Simulation summary

- ordered Mg0.5Zn0.5O (space group Pmc2_1), Ni-on-Mg substitution, chemically ordered alloy: DD-RSH-CAM (remark: this charge state isn't settled) distance from the Ni atom to its nearest neighbour, O (charge +4) 1.85 Å, displacement of the Ni atom from the lattice site (charge +4) 0.03 Å, distance from the Ni atom to its nearest neighbour, O (charge +2) 1.85 Å, displacement of the Ni atom from the lattice site (charge +2) 0.01 Å, distance from the Ni atom to its nearest neighbour, O (charge +1) 1.85 Å, displacement of the Ni atom from the lattice site (charge +1) 0.01 Å
- rhombohedral barium metatitanate, Ni-on-Ba substitution: r2SCAN (remark: this charge state isn't settled) distance from the Ni atom to its nearest neighbour, O (charge 0) 1.95 Å, displacement of the Ni atom from the lattice site (charge 0) 1.20 Å